First-principles data

1. ordered Cs0.5K0.5TlSe2 in I4: PBEsol+D3 (remark: doubtful: it includes the strain energy of another functional's geometry) formation energy from the elements -0.79 eV/atom